Compound & Case & Method & Remark & QTAIM charge of Xe [e] & Maximum host-atom displacement [Å] & ΔE$_{strain}$ of the amorphous host [eV] & ΔE$_{strain}$ remaining in the host after gas removal [eV] \\
\hline
SiBCN (amorphous, 8 at% H, model formula Si$_{28}$B$_{24}$N$_{54}$C$_{8}$H$_{10}$) & one Xe atom, TS geometry at one supercell's bottleneck, centred 1.73 Å from the nearest atom of the empty host, with a closest Xe–H contact of 2.35 Å & r²SCAN+rVV10 & the glass is a bond-switching model; bonds of the glass change; what the saddle joins is unconfirmed; a structure isn't fully relaxed; the barrier is only a lower bound for its path; one of the path's saddles is unconfirmed, so the barrier may be too low & 0.06 & 1.78 & 4.94 & 2.85 \\